First-principles data

* Ga3Al5As4Sb4 (P3m1): r2SCAN+rVV10 (remark: doubtful: it includes the strain energy of another functional's geometry) heat of formation -0.30 eV/atom
* Li2NbBiO6 (R-3): DFT (PBE) average electron effective mass 0.70 m₀
* NbWS2Se2 (P-6m2), Ta substituting for Nb, 1 in 4: MACE-MPA-0 (machine-learned potential) (remark: doubtful: it includes the strain energy of another functional's geometry) substitution energy E_sub -0.06 eV
* WSiC2 (10-10) surface (P6_3mc), 10.8 Å film: DFT (PBE) work function φ 4.31 eV
* ordered SiAs0.5P0.5, neutral As-on-P antisite defect (As_P) (site 1 of 3) in a sheet, 36-atom cell: DFT (PBE) (remark: doubtful) conduction band minimum below the vacuum level 3.89 eV
* BiSbTe3 (C2/m), two-dimensional structure, 2 layers: PBEsol+D3 ionization energy 4.84 eV
* Pt3CoSi4 (Cmc2_1): DFT (PBEsol) computed E_g 0.00 eV
* TaAsP (110) surface (C2/m), 12.3 Å film: r2SCAN+rVV10 (remark: doubtful: it includes the strain energy of another functional's geometry) E_surf 1.73 J m⁻²
* NiCuAl (P3m1), Pt-for-Ni substitution (Pt_Ni), 1 in 9: DFT (PBEsol) DOS within ~0.4 eV of E_F 0.586 states/eV per atom
* SrH2, film, in (111) orientation,, about 10 Å thick, with Br for the outermost H: HSE06 hybrid DFT computed E_g 3.00 eV
* CrTiN2 (110) surface (P4/mmm), 4.2 Å film: DFT (PBEsol) DOS within ~0.2 eV of E_F 0.515 states/eV per atom, spin polarization P close to the Fermi level 16.94 %, maximum local spin moment 1.903 Bohr magnetons
* YScN2 (110) surface (P4/mmm), 9.4 Å film: PET-MAD-S 1.6 (machine-learned potential) E_surf 1.08 J m⁻²